DFT results

orthorhombic Ga2BP3 (Imm2) ((001) in-plane biaxial strain of +3%, no out-of-plane cell relaxation) was studied in MACE-MPA-0 (machine-learned potential), where its elastic strain energy equals 16.90 meV atom⁻¹ and its mean in-plane normal stress in the tension-positive convention equals 4.860 GPa. Within EAM (force field), L12 Au3Cu (-1% axial strain in the [001] direction) is found to have an elastic strain energy of 0.299 meV atom⁻¹ and a longitudinal stress in uniaxial tension (+) or compression (−) of -0.599 GPa. Within PBEsol, trigonal CdHgTe2 (P3m1) ((0001) in-plane biaxial strain of +2%, no out-of-plane cell relaxation) is found to have an elastic strain energy of 7.372 meV atom⁻¹ and a mean in-plane normal stress in the tension-positive convention of 1.749 GPa. Within PBE+D3(BJ), hexagonal WMoS4 (P-6m2) ((0001) in-plane biaxial strain of +2%, no out-of-plane cell relaxation) is found to have an elastic strain energy of 12.01 meV atom⁻¹ and a mean in-plane normal stress in the tension-positive convention of 5.533 GPa. orthorhombic La2Ti2O7 (Cmc21) (under biaxial strain of -0.5% in the (010) plane) was studied in SevenNet-l3i5+D3(BJ) (machine-learned potential), where its elastic strain energy equals 0.665 meV atom⁻¹ and its mean in-plane normal stress in the tension-positive convention equals -1.710 GPa. Within PET-MAD-S 1.6 (machine-learned potential), TaNbO5 (Pmc21) (+2.4% biaxial strain in the (010) plane, other dimensions held) is found to have an elastic strain energy of 8.771 meV atom⁻¹ and a mean in-plane normal stress in the tension-positive convention of 3.671 GPa. Within LDA, orthorhombic Ru2NiAl3 (Cmmm) (under biaxial strain of +1.5% in the (001) plane) is found to have an elastic strain energy of 6.770 meV atom⁻¹ and a mean in-plane normal stress in the tension-positive convention of 5.803 GPa. rhombohedral perovskite HgTiO3 (R-3c) (-1% axial strain in the [1-100] direction) was studied in PET-MAD-S 1.6 (machine-learned potential), where its elastic strain energy equals 0.852 meV atom⁻¹ and its longitudinal stress in uniaxial tension (+) or compression (−) equals -2.379 GPa. Within PBEsol, cubic CsW2O6 (Fd-3m) (under biaxial strain of -2% in the (001) plane) is found to have an elastic strain energy of 10.16 meV atom⁻¹ and a mean in-plane normal stress in the tension-positive convention of -5.278 GPa. rhombohedral BaTiO3 (R3m) (under biaxial strain of -1.5% in the (0001) plane) was studied in WC, where its elastic strain energy equals 6.235 meV atom⁻¹ and its mean in-plane normal stress in the tension-positive convention equals -5.364 GPa. Co2Cu3 (R-3m) (+3% biaxial strain in the (0001) plane) was studied in EAM (force field), where its elastic strain energy equals 16.23 meV atom⁻¹ and its mean in-plane normal stress in the tension-positive convention equals 6.778 GPa. Within PET-OMat-S+D3(BJ) (machine-learned potential), rhombohedral Mg4Zn3O7 (R3m) ((0001) in-plane biaxial strain of +1%, no out-of-plane cell relaxation) is found to have an elastic strain energy of 2.353 meV atom⁻¹ and a mean in-plane normal stress in the tension-positive convention of 3.879 GPa. Within PET-OMat-S (machine-learned potential), orthorhombic MnGeO4 (Cmmm) (under biaxial strain of +1% in the (001) plane) is found to have an elastic strain energy of 2.111 meV atom⁻¹ and a mean in-plane normal stress in the tension-positive convention of 3.393 GPa. Within EAM (force field), Co3Al (P-3m1) (-3% uniaxial strain along [11-20]) is found to have an elastic strain energy of 2.493 meV atom⁻¹ and a longitudinal stress in uniaxial tension (+) or compression (−) of -3.075 GPa. wurtzite InN (under biaxial strain of +3% in the (10-10) plane) was studied in PBEsol, where its elastic strain energy equals 18.16 meV atom⁻¹ and its mean in-plane normal stress in the tension-positive convention equals 6.335 GPa. tetragonal GeSi5N8 (I-4) (under biaxial strain of +1% in the (001) plane) was studied in MACE-MPA-0 (machine-learned potential), where its elastic strain energy equals 2.163 meV atom⁻¹ and its mean in-plane normal stress in the tension-positive convention equals 3.451 GPa. rhombohedral Ta2WCo9 (R3m) (+1.5% axial strain in the [11-20] direction) was studied in PET-OMat-S (machine-learned potential), where its elastic strain energy equals 2.460 meV atom⁻¹ and its longitudinal stress in uniaxial tension (+) or compression (−) equals 4.434 GPa. Within CHGNet 0.3.0+D3(BJ) (machine-learned potential), orthorhombic ScNbO4 (Cmmm) (sheared by +4.5% between the [001] and [100] axes) is found to have an elastic strain energy of 6.628 meV atom⁻¹ and a τ_shear of 4.048 GPa. trigonal W3MoFe8 (P3m1) (under biaxial strain of -2% in the (10-10) plane) was studied in EAM (force field), where its elastic strain energy equals 13.11 meV atom⁻¹ and its mean in-plane normal stress in the tension-positive convention equals -8.314 GPa. Within PET-OMat-S (machine-learned potential), monoclinic Fe3Ni3C2 (C2) (-4.5% axial strain in the [001] direction) is found to have an elastic strain energy of 12.01 meV atom⁻¹ and a longitudinal stress in uniaxial tension (+) or compression (−) of -8.570 GPa. InSb-I (-0.5% axial strain in the [111] direction) was studied in r2SCAN+rVV10, where its elastic strain energy equals 0.191 meV atom⁻¹ and its longitudinal stress in uniaxial tension (+) or compression (−) equals -0.351 GPa. SnSi3Ge4 (Amm2) (-3% biaxial strain in the (001) plane) was studied in MS2, where its elastic strain energy equals 19.84 meV atom⁻¹ and its mean in-plane normal stress in the tension-positive convention equals -4.696 GPa. cubic BaSrZrSnO6 (F-43m) (+1.5% axial strain in the [001] direction) was studied in rigid-ion Morse (force field), where its elastic strain energy equals 2.599 meV atom⁻¹ and its longitudinal stress in uniaxial tension (+) or compression (−) equals 3.830 GPa. A sheet of C (+1% uniaxial strain in its plane, at right angles to a shortest lattice vector) was studied in MACE-MPA-0 (machine-learned potential), where its elastic strain energy equals 2.295 meV atom⁻¹ and its σ_2D (uniaxial, tensile positive) equals 2.826 N/m. Within PBE, Pd3Pb2S2 (R-3m) (-1% uniaxial strain along [11-20]) is found to have an elastic strain energy of 0.331 meV atom⁻¹ and a longitudinal stress in uniaxial tension (+) or compression (−) of -0.471 GPa. trigonal Mo4SSe4Te3 (P3m1) ((0001) in-plane biaxial strain of +3%, no out-of-plane cell relaxation) was studied in r2SCAN+rVV10, where its elastic strain energy equals 23.56 meV atom⁻¹ and its mean in-plane normal stress in the tension-positive convention equals 5.396 GPa. hexagonal MgCd4O5 (P63mc) (sheared by +3.6% between the [11-20] and [0001] axes) was studied in PBEsol, where its elastic strain energy equals 1.101 meV atom⁻¹ and its τ_shear equals 0.641 GPa. 2H-MoTe2 (P63/mmc) (-2% biaxial strain in the (0001) plane) was studied in rev-vdW-DF2, where its elastic strain energy equals 10.22 meV atom⁻¹ and its mean in-plane normal stress in the tension-positive convention equals -3.250 GPa. rhombohedral Zn2SeTe (R3m) (+2% axial strain in the [0001] direction) was studied in PBEsol, where its elastic strain energy equals 2.593 meV atom⁻¹ and its longitudinal stress in uniaxial tension (+) or compression (−) equals 1.752 GPa. Within rVV10, trigonal Ge2InSbTe5 (P3m1) (-3% axial strain in the [1-100] direction) is found to have an elastic strain energy of 3.480 meV atom⁻¹ and a longitudinal stress in uniaxial tension (+) or compression (−) of -1.174 GPa. Within PET-OMat-S (machine-learned potential), rhombohedral AlInN2 (R-3m) (+0.75% axial strain in the [0001] direction) is found to have an elastic strain energy of 0.752 meV atom⁻¹ and a longitudinal stress in uniaxial tension (+) or compression (−) of 3.022 GPa. Within r²SCAN, trigonal K2PtC2 (P-3m1) (under biaxial strain of +4.5% in the (11-20) plane) is found to have an elastic strain energy of 49.16 meV atom⁻¹ and a mean in-plane normal stress in the tension-positive convention of 6.762 GPa.